PBEsol predicts that a two-dimensional structure of NiO2 (-1.5% biaxial strain in its plane) has an E_vac − E_CBM of 6.8 eV.
HSE06@PBE predicts that a two-dimensional structure of AlSe has an E_vac − E_CBM of 3.2 eV.
PW91 gives a two-dimensional structure of Sb3GaSe4Te2 (+1% biaxial strain in its plane) (remark: doubtful) an E_vac − E_CBM of 4.7 eV.
HSE06 gives a two-dimensional structure of Bi4Sb2Te9 an E_vac − E_CBM of 4.2 eV.
r2SCAN predicts that a two-dimensional structure of WSSe (-1% biaxial strain in its plane) (remark: doubtful) has an E_vac − E_CBM of 4.0 eV.
PBE+D3(BJ) gives a two-dimensional structure of PbI2 (-1% biaxial strain in its plane) an E_vac − E_CBM of 3.7 eV.
PBE predicts that a two-dimensional structure of Sb3GaSe2Te4 has an E_vac − E_CBM of 4.3 eV.
PBE gives a two-dimensional structure of Ge4SeS7 (on the lattice of Sn4SeS7) (remark: doubtful) an E_vac − E_CBM of 5.9 eV.
LDA gives a two-dimensional structure of WMoO6 (remark: doubtful) an E_vac − E_CBM of 7.4 eV.
r2SCAN gives a two-dimensional structure of MoSe2 an E_vac − E_CBM of 4.0 eV.
LDA predicts that a two-dimensional structure of HfZrS4 (-1% biaxial strain in its plane) has an E_vac − E_CBM of 5.5 eV.
HSE06@PBE gives a sheet of As4P3Br3 (remark: doubtful) an E_vac − E_CBM of 4.3 eV.